DFT results

K3Hg11 (Immm, no. 71), r2SCAN-optimized geometry with lattice parameters a < b < c / LAK + Boltzmann transport with a constant mean free path (remark: the same calculation in r2SCAN missed its lab check; the mean Hall coefficient's sign depends on the scattering that is assumed) / apparent charge-carrier density from the modulus of the mean Hall constant at 295 K: 5.20 ×10²² cm⁻³ / μH/λ at 295 K (mean free path λ in nm): 0.394 cm² V⁻¹ s⁻¹
Pca2₁ HfO2 with 9.38% Zn on cation sites, compensated by vacancies on 4.69% of O sites, 0 GPa, Hf29Zn3O61 quasirandom supercell, single configuration, single domain, 1-axis on the long axis, 3-axis on the polarization vector as defined from cubic fluorite / HSE06 (remark: not checked against measurements) / stiffness matrix element C44: 72 GPa / stiffness matrix element C55: 67 GPa / stiffness matrix element C66: 94 GPa
substitutional N at the O site in a-InGaZnO with In:Ga:Zn = 2:1:3, four-coordinate oxygen site, bonds of 2.05, 2.28 and 2.29 Å to In and 2.16 Å to Zn before the defect is introduced / HISS (remark: a learned potential made the glass; not checked against measurements, and a related check on crystals missed; one site in one model) / energy of reaction of ½N2 with the oxygen vacancy of charge 0 to give a filled site of charge -1 (Fermi level at the bottom of the conduction band, negative if energetically favourable): 0.50 eV / energy of reaction of ½N2 with the oxygen vacancy of charge +2 to give a filled site of charge -1 (Fermi level at the bottom of the conduction band, negative if energetically favourable): 0.56 eV
gas-phase dissociative electron attachment e⁻ + TiCp → Ti⁻ + Cp / r2SCAN-D4//ωB97X-D3(BJ) (remark: not checked against measurements; a ground state's spin is unsure) / thermochemical reaction threshold ΔE(0 K): 3.24 eV